{"compound": "O₂(ads) on clean Ru(10-10)", "system": "undissociated, 1.09 molecules/nm²", "method": "rev-vdW-DF2", "remark": "at best metastable, as a reacted form is lower in r2SCAN+rVV10", "shortest bond from adsorbate O to surface Ru [Å]": 2.15}